Formula	Symmetry	Method	Result
Ba2GaBiO	P21/m	r2SCAN+rVV10	n(Ba 5p) per atom summed over filled states 5.9; centroid of the occupied Ba 5p PDOS (E_VBM = 0) -13.74 eV; n(Ga 4s) per atom summed over filled states 1.4; centroid of the occupied Ga 4s PDOS (E_VBM = 0) -5.27 eV; n(Ga 4p) per atom summed over filled states 1.8; centroid of the occupied Ga 4p PDOS (E_VBM = 0) -2.46 eV
hexagonal K2GeF6	P63mc	r2SCAN	n(K 3p) per atom summed over filled states 6.0; centroid of the occupied K 3p PDOS (E_VBM = 0) -9.03 eV; n(Ge 4s) per atom summed over filled states 0.5; centroid of the occupied Ge 4s PDOS (E_VBM = 0) -6.06 eV; n(Ge 4p) per atom summed over filled states 0.7; centroid of the occupied Ge 4p PDOS (E_VBM = 0) -3.33 eV
trigonal SnTlNaBr6	P-31c	r2SCAN+rVV10	n(Br 4p) per atom summed over filled states 5.4; centroid of the occupied Br 4p PDOS (E_VBM = 0) -1.69 eV
tetragonal InCuAg2	I-4m2	r2SCAN	n(Ag 4d) per atom summed over filled states 9.8; occupied Ag 4d band centre relative to EF -5.30 eV; n(Cu 3d) per atom summed over filled states 9.8; occupied Cu 3d band centre relative to EF -2.85 eV; n(In 5s) per atom summed over filled states 1.4; occupied In 5s band centre relative to EF -6.18 eV
trigonal CeNaKF6	P-3	r2SCAN	n(K 3p) per atom summed over filled states 6.0; centroid of the occupied K 3p PDOS (E_VBM = 0) -8.86 eV; n(Ce 5d) per atom summed over filled states 1.2; centroid of the occupied Ce 5d PDOS (E_VBM = 0) -2.20 eV; n(Ce 4f) per atom summed over filled states 0.7; centroid of the occupied Ce 4f PDOS (E_VBM = 0) -1.15 eV
triclinic C16H13ClFN3O2S	P-1	r2SCAN+rVV10	n(C 2p) per atom summed over filled states 2.7; centroid of the occupied C 2p PDOS (E_VBM = 0) -5.27 eV; n(H 1s) per atom summed over filled states 0.7; centroid of the occupied H 1s PDOS (E_VBM = 0) -5.97 eV; n(O 2p) per atom summed over filled states 4.8; centroid of the occupied O 2p PDOS (E_VBM = 0) -4.39 eV
VCoCuAl	F-43m	r2SCAN	n(V 3d) per atom summed over filled states 4.0; occupied V 3d band centre relative to EF -2.22 eV; n(Co 3d) per atom summed over filled states 7.9; occupied Co 3d band centre relative to EF -2.40 eV; n(Cu 3d) per atom summed over filled states 9.7; occupied Cu 3d band centre relative to EF -3.92 eV
MnCr3(PO4)6	P1	r2SCAN+U	n(Mn 3d) per atom summed over filled states 4.7; centroid of the occupied Mn 3d PDOS (E_VBM = 0) -4.46 eV; n(Cr 3d) per atom summed over filled states 3.9; centroid of the occupied Cr 3d PDOS (E_VBM = 0) -3.73 eV; n(P 3p) per atom summed over filled states 1.0; centroid of the occupied P 3p PDOS (E_VBM = 0) -5.44 eV
Hf3Co2Zn	P4/mmm	r2SCAN	n(Hf 5d) per atom summed over filled states 3.3; occupied Hf 5d band centre relative to EF -2.31 eV; n(Co 3d) per atom summed over filled states 7.7; occupied Co 3d band centre relative to EF -2.50 eV; n(Zn 3d) per atom summed over filled states 9.9; occupied Zn 3d band centre relative to EF -7.31 eV
monoclinic BiLuSrRaO6	Pc	r2SCAN	n(Bi 6p) per atom summed over filled states 1.1; centroid of the occupied Bi 6p PDOS (E_VBM = 0) -3.80 eV; n(O 2p) per atom summed over filled states 5.1; centroid of the occupied O 2p PDOS (E_VBM = 0) -1.57 eV
orthorhombic Al2Pt3Ni	Cmmm	r2SCAN	n(Ni 3d) per atom summed over filled states 8.9; occupied Ni 3d band centre relative to EF -1.41 eV; n(Pt 5d) per atom summed over filled states 9.0; occupied Pt 5d band centre relative to EF -4.15 eV; n(Al 3p) per atom summed over filled states 2.2; occupied Al 3p band centre relative to EF -5.07 eV
orthorhombic CoW3B3	Cmcm	r2SCAN	n(W 5d) per atom summed over filled states 4.9; occupied W 5d band centre relative to EF -4.06 eV; n(Co 3d) per atom summed over filled states 7.9; occupied Co 3d band centre relative to EF -2.42 eV; n(B 2p) per atom summed over filled states 2.6; occupied B 2p band centre relative to EF -5.52 eV